First-principles data

[RPBE//r2SCAN+rVV10] clean GaAs(001)-β2(2×4), neutral Al atom on Ga's site, 2.55 nm² cell (remark: r2SCAN+rVV10 missed its lab check): segregation energy from the sixth atomic layer to the second atomic layer (a fourfold site) (negative if favourable) = 0.04 eV, segregation energy from the sixth atomic layer to the second atomic layer (a threefold site) (negative if favourable) = 0.29 eV, E(layer 4) − E(layer 6) = -0.02 eV
[rev-vdW-DF2//r2SCAN+rVV10] clean GaAs(001) β2(2×4), neutral Zn atom on Ga's site, surface supercell of 2.55 nm² (remark: r2SCAN+rVV10 missed its lab check; a carrier lies partly on the slab's underside; may include the trapping of the dopant's carrier): segregation energy from the sixth atomic layer to the second atomic layer (a fourfold site) (negative if favourable) = 0.23 eV, segregation energy from the sixth atomic layer to the second atomic layer (a threefold site) (negative if favourable) = -0.06 eV, E(layer 4) − E(layer 6) = 0.03 eV
[r2SCAN+rVV10] clean GaAs(001) β2(2×4), neutral Be atom on Ga's site, surface supercell of 2.55 nm² (remark: this method missed its lab check; a carrier lies partly on the slab's underside; may include the trapping of the dopant's carrier): segregation energy from the sixth atomic layer to the second atomic layer (a fourfold site) (negative if favourable) = 0.43 eV, segregation energy from the sixth atomic layer to the second atomic layer (a threefold site) (negative if favourable) = 0.00 eV, E(layer 4) − E(layer 6) = -0.03 eV
[RPBE//r2SCAN+rVV10] clean (111)A surface of GaAs with 2×2 reconstruction, neutral C atom on As's site, surface supercell of 1.66 nm² (remark: r2SCAN+rVV10 missed its lab check; a carrier lies partly on the slab's underside): segregation energy from the sixth atomic layer to the second atomic layer (a fourfold site) (negative if favourable) = -0.03 eV, segregation energy from the sixth atomic layer to the second atomic layer (a threefold site) (negative if favourable) = 0.54 eV, E(layer 4) − E(layer 6) = 0.14 eV
[ωB97M-V//r2SCAN+rVV10] clean GaAs(001) β2(2×4), neutral In atom on Ga's site, surface supercell of 2.55 nm² (remark: r2SCAN+rVV10 missed its lab check): segregation energy from the sixth atomic layer to the second atomic layer (a fourfold site) (negative if favourable) = -0.11 eV, segregation energy from the sixth atomic layer to the second atomic layer (a threefold site) (negative if favourable) = -0.05 eV, E(layer 4) − E(layer 6) = -0.14 eV